| Formula | Space group | System | Theory | Remark | Result |
|---|---|---|---|---|---|
| an extra B atom in amorphous Ti42Si8N50 | - | in one cell, at the most stable site, with nearby atoms N 1.43, N 1.46, Si 2.06, Ti 2.39, Ti 2.76 Å away, without zero-point energy | RPBE on rescaled r²SCAN geometries | not checked against measurements; a most stable site has a host atom moved to another place, and a lower one may have been missed; a learned potential made the glass | solution energy per atom at the lowest-energy site, referenced to α-rhombohedral B -0.59 eV |
| trigonal Ni2Al3 | #164 | Sc diffusion by exchange with a vacancy, starting from Sc on Ni's site and a vacancy of Ni, whose lowest pair has Sc moved to Al's site | optB86b-vdW on r²SCAN geometries | the same calculation in r2SCAN missed its lab check; may not be converged with the cell's size; an upper bound | diffusion activation energy at constant vacancy concentration 0.85 eV |
| the reaction RuCl2(CO)3* → RuCl2(CO)2* + CO* on Ru(0001) precovered with 13.8 Al per nm² | - | 1.02 nm² cell | harmonic transition-state theory on RPBE//rev-vdW-DF2 | an adsorbed state may be short-lived; it may split as it lands; the surface itself rearranges; only an estimate, as no saddle converged; may be too fast, as any rise to the separated fragments isn't counted | lg(k_fwd/s⁻¹) at 200 °C 2.2; lg(k_fwd/s⁻¹) at 300 °C 4.2; lg(k_fwd/s⁻¹) at 400 °C 5.6 |
| dissociation of adsorbed IrCl into adsorbed Ir and Cl on Ir(111) with 3.9 preadsorbed N atoms per nm² | - | 1.03 nm² cell | optB88-vdW//rev-vdW-DF2 | this method puts whole depositions too far uphill | ΔrE for separately adsorbed species 1.00 eV |
| ZrSi2 | Cmcm | dissolved Sb, rich limits set by the pure elements or spontaneous vacancies, ignoring other compounds | optB86b-vdW on r²SCAN geometries | not checked against measurements | equilibrium activation energy for diffusion by the interstitial mechanism, relative to its most stable site (Zr-rich limit) 6.48 eV; equilibrium activation energy for diffusion by the interstitial mechanism, relative to its most stable site (Si-rich limit) 5.48 eV |
| TS(Rh(CH2CHCH2)(CO) + H2S → RhH(CH2CHCH2)(SH)(CO), gas-phase oxidative addition) | - | singlet path | ωB97X-D3(BJ) | - | modulus of the imaginary frequency ω‡ 588 cm-1; Σq_Hirshfeld (atoms of reactant 1) 0.16 e |
| Ga2O3(010) (β phase, clean surface) | - | band of the torsion of CH3 bonded to Si (mixed with the rock of CH3 bonded to Si; one mode per cell) at the reacting site after the step SiMe3(NMe2) → SiMe3* + NMe2*, 1.4 nm² cell | PBEsol | not checked against measurements; the product may have lower forms; less sure, as it couples to atoms that were held | IR intensity per cell from the dynamic dipole normal to the surface 0.3 km/mol |
| a-In–Ga–Zn–O with cation ratio In:Ga:Zn = 2:1:1 | - | In atom (bonded to 6 O; 3.91 Å from the defect) at an O vacancy holding one H (charge -1; as H on metal; the missing O was bonded to 1 In, 1 Ga and 1 Zn; nearest metals Ga at 1.5 Å, In at 1.8 Å, Zn at 2.1 Å, In at 3.6 Å and In at 3.6 Å) | r2SCAN | not checked against measurements; a learned potential made the glass; it may ionize in a larger cell; metals trap two of the electrons, and in HSE06 such forms are almost never as stable as charge +1; without the cell's charged background, about 0.2 eV higher per unit of positive charge; with the core hole its sign may differ | initial-state contribution to the In 1s binding energy shift from the average over In atoms in the defect-free film -0.30 eV; initial-state In 1s core-level binding energy shift relative to the same atom in the defect-free structure -0.09 eV |
| bare wurtzite ZnO(10-10) | - | surface O atom (bonded to 2 Zn, and to Cl of the adsorbate; level with the adsorbate-free surface's top heavy atom) beside reacted ClF3 (split into ClF2 (on O and Zn) and F (on Zn)), coverage 0.75 per nm² | r²SCAN ΔSCF on r²SCAN+rVV10 geometries | its lab check passed, but had no case like this; other products may be lower; less sure, as electrons probably drifted into a level that the hole pulls down | BE(O 1s) relative to E_vac of the surface prior to adsorption (single-line experimental calibration) 538.44 eV; ΔBE(O 1s) vs. the substrate peak 2.97 eV; final-state term of ΔEB(O 1s) relative to the substrate peak 0.33 eV |
| shorted MIM structure with nitrogen-terminated TiN(111) plates and a (100)-oriented P42/nmc ZrO2 dielectric | - | 8 cation planes thick, clamped to the polar phase's lattice, pseudocubic indices, fourfold axis in the plane along the polar phase's long axis, rock-salt TiN strained to fit the film, abrupt single-domain model | TASK on r²SCAN+rVV10 geometries | not checked against measurements; an electrode reconstructed | magnitude of the film's internal electric field along the surface normal 0.0 MV/cm |
| amorphous indium gallium oxide with an atomic In:Ga ratio of 3:1 | - | O atom (bonded to 3 In; 2.65 Å from the defect) at interstitial H (charge -1; as a hydroxyl; nearest metals In at 2.3 Å, In at 2.4 Å, In at 2.7 Å, In at 2.9 Å and In at 2.9 Å) | HSE06 on r²SCAN geometries | such values missed their lab check; a learned potential made the glass; metals trap two of the electrons, and in HSE06 such forms are almost never as stable as charge +1 | ¹⁷O QCC (C_Q) 3.86 MHz |
| reaction H2* → 2 H* on N(CH3)2-precovered (4.3 nm⁻²), Al/Ni-terminated NiAl(110) | - | 0.94 nm² cell | r²SCAN+rVV10//rev-vdW-DF2 | not checked against measurements | ΔrE for separately adsorbed species -1.06 eV |
| gaseous Ni(CO)4 | - | name: tetracarbonylnickel | binary-encounter-Bethe (BEB) theory on G0W0 levels//ωB97X-D3(BJ) | not checked against measurements | electron-impact TICS at 70 eV 14.8 Å²; electron-impact TICS at 100 eV 15.5 Å²; electron-impact TICS at 200 eV 14.0 Å²; electron-impact TICS at 500 eV 9.24 Å²; electron-impact TICS at 1000 eV 5.91 Å² |
| reaction of OH⁻(aq) with the low-k SiOCH model cluster Si(CH3)(OH)2-OSiH3 that cleaves the Si–O bond | - | 2 further explicit waters, etchant at 1 mol/L, associative path | ωB97M-V/SMD//B3LYP-D4 | this method missed its lab check; the change with temperature is unreliable | Gibbs free energy barrier at 80 °C (largest rise from the reactants or any preceding minimum) 55.7 kJ/mol; base-10 logarithm of the per-bond Eyring rate in s⁻¹ at 80 °C and an etchant concentration of 1 mol L⁻¹ 4.6 |
| Ge(111) whose outermost Ge atoms each hold one H | - | reaction Ge-H* + InMe3 → Ge-InMe2* + CH4 (ligand exchange on a hydrogen-ended surface), 1.25 nm² cell | ωB97M-V//r²SCAN+rVV10 with a CCSD(T) cluster correction | not checked against measurements | reactant adsorption energy (negative if bound) -0.46 eV; ΔE_rxn from the separated reactants to the separated products -1.45 eV; energy change from separated reactants to products still adsorbed on the surface -1.64 eV; desorption energy of the gaseous product 0.19 eV |
| alpha-Al2O3 (0001) after chlorination, with 5.1 singly coordinated Cl and 5.1 bridging OH per nm² | - | etch step *AlCl + HCl(g) → *AlCl-Cl + H (on 1 O) (HCl splitting its H-Cl bond), 1.37 nm² cell | r²SCAN+rVV10 | - | final-state length of the newly formed Al–Cl bond 2.25 Å |
| cassiterite (SnO2) | - | Pd dopant on a Sn site, charge +1, spin 1/2, about C2v symmetry, nucleus: Sn with 6 O at 2.06 to 2.09 Å, 4.87 Å from the atom with the most spin, mean of 4 alike | DD-PBE0 on HSE06 geometries | - | net spin within the atom's Voronoi cell 0.000 electrons |
| hexagonal V2AlC | #194 | Cr interstitial defect | PBEsol on r²SCAN geometries | - | μ(Cr) 0 μB |
| RuH2(PF3)4 on Al-terminated RuAl(100) with a preadsorbed CH3CH(CH2)CH3 density of 1.9 × 10¹⁴ cm⁻² | - | 1.61 nm² cell | RPBE//rev-vdW-DF2 | the same calculation in rev-vdW-DF2 missed its lab check on clean surfaces; an adsorbed state may be short-lived | ΔE_ads (negative for stable adsorption) 0.47 eV |
| amorphous In-Ga-Zn oxide (In:Ga:Zn = 10:1:1) | - | O atom (bonded to 3 In; 2.88 Å from the defect) at interstitial H (charge -1; as H on metal; nearest metals In at 1.9 Å, In at 2.1 Å, Ga at 2.3 Å, Ga at 2.6 Å and In at 2.8 Å) | r2SCAN | such values missed their lab check; a learned potential made the glass; usually not the lowest form at this charge | ¹⁷O QCC (C_Q) 4.86 MHz; EFG asymmetry parameter η 0.73 |
| bare GaN(10-10) | - | Al atom (in C4H10AlO; bonded to O and C, and to 2 N and Ga of the surface) of reacted AlMe2(OiPr) (split into C4H10AlO (on Ga and N) and CH3 (on Ga)), coverage 1.01 per nm² | PBEsol ΔSCF on r²SCAN+rVV10 geometries | its lab check passed, but had no case like this; its calibration, in a metal, may not carry over; other products may be lower | BE(Al 2p3/2) relative to E_vac of the surface prior to adsorption (single-line experimental calibration) 78.81 eV |
| clean Ti(0001) | - | Cl atom (in Cl2Hf; bonded to Hf, and to 2 Ti of the surface; one of 2 alike) of reacted HfCl4 (split into Cl2Hf (on Ti) and 2 × Cl (on Ti)), coverage 0.84 per nm² | r²SCAN ΔSCF on r²SCAN+rVV10 geometries | its lab check passed, but had no case like this; other products may be lower | Cl 2p3/2 BE (vs. EF, one-point calibration to experiment) 199.76 eV |
| wet-etch step in which HF in water breaks the In-As bond of the InAs cluster model In(OH)2(H2O)-AsH2 | - | no further explicit waters, etchant at 1 mol/L, a path on which the metal first binds the new group | ωB97M-V/C-PCM//B3LYP-D4 | this method missed its lab check; in ωB97M-V/SMD it lies below a neighboring minimum, so is no barrier from that side; includes the metal's uptake of water; the metal may hold too few waters | free energy at 25 °C of the third activated complex (cleavage of the In-As bond) with the separated reactants taken as zero 31.9 kJ/mol |
| gaseous Sb(OH)(OiPr)2 | - | name: hydroxodiisopropoxoantimony | binary-encounter-Bethe (BEB) theory on G0W0 levels//ωB97X-D3(BJ) | not checked against measurements | electron-impact TICS at 70 eV 26.9 Å²; electron-impact TICS at 100 eV 26.5 Å²; electron-impact TICS at 200 eV 21.3 Å²; electron-impact TICS at 500 eV 12.6 Å²; electron-impact TICS at 1000 eV 7.66 Å² |
| FeSi-type RuSi | - | Mn interstitial defect | r2SCAN | - | Q_Bader(Mn), q = +3 -0.74 e; Q_Bader(Mn), q = -1 -0.68 e |
| clean Al(111) | - | band of the bend of CH bonded to two C and Ru (mixed with the C-C stretch of CH bonded to two C and Ru; the highest in wavenumber of 6 such; 2 modes per cell) at the reacting site after the step RuCp2 → Ru(C5H5)* + C5H5*, 1.1 nm² cell | r²SCAN+rVV10 | such values missed their lab check in r2SCAN+rVV10; the product may have lower forms | intensity-weighted average harmonic wavenumber 1436 cm-1; harmonic frequency with H replaced by D 1318 cm-1 |
| zinc-blende SiGe | - | pair made of a Si vacancy and a Ga dopant on a Si site, an ordered alloy, charge 0, spin 1/2, about C1 symmetry, nucleus: Si with 4 Ge at 2.38 to 2.40 Å, 2.4 Å from the atom with the most spin | PBEsol on HSE06 geometries | - | net spin within the atom's Voronoi cell 0.033 electrons |
| HfZrO4 | #7 | pair made of an O vacancy and a La dopant on a Zr site, an ordered alloy, in its lowest form at each charge | HSE06 | not checked against measurements | relaxation volume ΔV_rel of the 0 charge state 8.4 Å^3 |
| elementary step *CH3CH2I → *CH3CHI + *H on Rh(111) in the presence of 1.9 adsorbed MeCp per nm² | - | 1.57 nm² cell | rev-vdW-DF2 | this method missed its lab check on clean surfaces' barriers; any barrier to entering the layer is left out; only an estimate, as no saddle converged; further bonds break past the saddle; the top lies below the separated reactants or products | energy of the activated complex relative to the reactant in the gas phase -0.77 eV |
| OH-covered amorphous Ta2O5 (4.7 nm⁻²) | - | etch step *Ta + *OH + HCl(g) → *Ta-Cl + H2O(g) (HCl turning OH into H2O), 1.27 nm² cell | HSE06-D3(BJ)//r²SCAN+rVV10 | not checked against measurements; a barrierless path may exist; a higher saddle may lie on the way; one patch of a glass that a learned potential made; the saddle covers only a later part of the step; the surface is metastable, as it has a lower form | Ea from the initial state of the path 0.37 eV; transition-state energy relative to the separated reactants -0.51 eV |
| wet-chemical step in which aqueous OH⁻ breaks the Si-Cl bond on post-halogen-etch silicon (modeled as the cluster Si(SiH3)3-Cl) | - | 6 further explicit waters, etchant at 1 mol/L, direct path with no adduct | ωB97M-V/C-PCM//B3LYP-D4 | this method missed its lab check; the change with temperature is unreliable; rough, as its top isn't a saddle | base-10 logarithm of the per-bond Eyring rate in s⁻¹ at 80 °C and an etchant concentration of 1 mol L⁻¹ 6.7 |
| a-HfO2 with OH coverage of 6.7 nm⁻² | - | W atom (in Cl5W; bonded to 5 Cl, and to O of the surface) of reacted WCl6 (split into Cl5W (on Hf and O) and Cl (on Hf)), coverage 0.84 per nm² | r²SCAN+rVV10 | one small patch, and a learned potential made the glass; other products may be lower | shortest W-Cl bond distance 2.24 Å; longest W–Cl bond 2.49 Å; d(W–O_surf) 1.75 Å; height along the surface normal, measured from the adsorbate-free slab's topmost heavy atom 1.2 Å |